Computed values

crystal	space group	theory	G_H [GPa]	VRH-averaged elastic modulus E [GPa]	C11 [GPa]	C12 [GPa]	C13 [GPa]
InAl3AsSb3	R3m	LDA	29.75	75.86	99.07	37.06	30.47